Calculated properties

DFT (PBEsol) run on antiperovskite Fe3NNi finished: formation energy = -0.1 eV/atom
SevenNet-l3i5 (machine-learned potential) run on AuHgSn8 (C222) finished: formation energy = 0.0 eV/atom
TPSS run on TaW4 (C2/m) (remark: doubtful: it includes the strain energy of another functional's geometry) finished: formation energy = -0.1 eV/atom
PET-OMat-S (machine-learned potential) run on Bi8CdNi (C222) finished: formation energy = 0.1 eV/atom
r2SCAN meta-GGA run on GeSnS2Se2, sheet finished: formation energy = -0.3 eV/atom
PET-OMat-S (machine-learned potential) run on CoPb5Y (P4/mmm) finished: formation energy = 0.0 eV/atom
DFT (PBEsol) run on Ge2LaNaO6 (I-42m) finished: formation energy = -2.2 eV/atom
PET-OMat-S (machine-learned potential) run on Al2NP (R3m) finished: formation energy = -0.7 eV/atom
PET-MAD-S 1.6+D3(BJ) (machine-learned potential) run on Al8SSe7 (P3m1) finished: formation energy = -0.8 eV/atom
DFT (PBE) run on WP (P-6m2) finished: formation energy = -0.4 eV/atom
SCAN run on SnGeSi6 (R3m) (remark: doubtful: it includes the strain energy of another functional's geometry) finished: formation energy = 0.1 eV/atom
PET-OMat-S (machine-learned potential) run on As2EuKPt2 (P-3m1) finished: formation energy = -0.8 eV/atom
r2SCAN meta-GGA run on LaNaO6Sn2 (P4/mmm) finished: formation energy = -2.3 eV/atom
DFT-LDA run on NbTe4W (P-6m2) (remark: doubtful: it includes the strain energy of another functional's geometry) finished: formation energy = -0.2 eV/atom
SCAN run on GaMn (Pm-3m) (remark: not the ground state; doubtful: it includes the strain energy of another functional's geometry) finished: formation energy = -0.1 eV/atom
DFT (PBEsol) run on Co3PdSi4 (R3) finished: formation energy = -0.6 eV/atom
SevenNet-l3i5 (machine-learned potential) run on GeO6Zr2 (Immm) finished: formation energy = -2.5 eV/atom
optB88-vdW run on β′-molybdenum trioxide (remark: doubtful: it includes the strain energy of another functional's geometry) finished: formation energy = -2.2 eV/atom [expt.: MoO3 (molybdite, Pnma): formation enthalpy = -745.2 kJ/mol (298.15 K)]
PET-MAD-S 1.6 (machine-learned potential) run on InTl (Imma) finished: formation energy = 0.0 eV/atom
DFT (PBE) run on Cd2SSe (P3m1) finished: formation energy = -0.6 eV/atom
PW91 run on Nb2Se3Te (P3m1) (remark: doubtful: it includes the strain energy of another functional's geometry) finished: formation energy = -0.8 eV/atom
DFT (PBE) run on CoIn4Sr (Pmma) finished: formation energy = -0.2 eV/atom
DFT-LDA run on GaInSb2 (P3m1) finished: formation energy = -0.1 eV/atom
vdW-DF2 run on HfSSe3Ti (P3m1) (remark: doubtful: it includes the strain energy of another functional's geometry) finished: formation energy = -1.3 eV/atom
MACE-MPA-0 (machine-learned potential) run on O2SnZn (P4mm) (remark: doubtful: it includes the strain energy of another functional's geometry) finished: formation energy = -1.2 eV/atom
DFT (PBE) run on PbTiO3 (Amm2) finished: formation energy = -2.3 eV/atom [expt.: PbTiO3 (distorted CaTiO3 type, P4mm): formation enthalpy = -286.5 kcal/mol (298 K)]
DFT (PBEsol) run on Al2O6SrTi (P4/mmm) finished: formation energy = -2.7 eV/atom
DFT (PBEsol) run on niobium phosphide (P-6m2) finished: formation energy = -1.1 eV/atom
DFT (PBEsol) run on Sb2TaW (P-6m2) (remark: doubtful: it includes the strain energy of another functional's geometry) finished: formation energy = 0.3 eV/atom
PET-OMat-S+D3(BJ) (machine-learned potential) run on Cd2Sb2Te5 (P-3m1) finished: formation energy = -0.2 eV/atom
DFT (PBE) run on HfO6TiZr (P3m1) finished: formation energy = -3.2 eV/atom
PBE+D3(BJ) run on In4TeSe2S (P3m1) finished: formation energy = -0.4 eV/atom